Calculated properties

According to r²SCAN+D3(BJ)-ATM, a substitutional carbon impurity at the phosphorus site (site 1 of 2) in triclinic MgSb2P2O10 (P1) (1 in 6) has a substitutional energy of 5.06 eV.
According to hybrid DFT (HSE06), a substitutional antimony impurity at the sulfur site (site 1 of 2) in triclinic GaPO2S2 (P1) (1 in 12) has a substitutional energy of 2.23 eV.
According to DFT (r2SCAN), a substitutional zirconium impurity at the strontium site in rhombohedral SrY2Al9 (R-3m) (1 in 4) has an electronic DOS in a window of about ±0.4 eV centered on the Fermi energy of 0.440 states/eV per atom.
At the DFT-PBEsol level, a (110)-oriented surface of cubic VCrMnGe (F-43m) (6.1 Å film) (remark: doubtful) shows an electronic DOS in a window of about ±0.2 eV centered on the Fermi energy of 0.832 states/eV per atom, a DOS spin polarization near EF of 11.03 % and a largest atomic spin magnetic moment of 2.140 μB.
At the HSE03 level, a (100)-oriented surface of monoclinic Ba2CdB2O6 (C2/m) (12.7 Å film) shows an ionization potential (IP) of 4.91 eV.
At the HSE12 level, a (010)-oriented surface of monoclinic Ba3WO6 (C2/m) (9.1 Å film) shows an ionization potential (IP) of 6.01 eV.
According to BLYP, the (001) surface of CaCu4P2 (P42/mnm) (9.4 Å film) has a calculated Eg of 0.00 eV.
According to DFT (LDA), a substitutional carbon impurity at the sulfur site (4-fold site) in tetragonal Bi2OS2 (P4/nmm) (12.5% C) (remark: doubtful: the moment doesn't fit the electron count, so bands are partly filled on this k-mesh) has a total magnetic moment per cell of 1 μB and a largest atomic spin magnetic moment of 0.603 μB.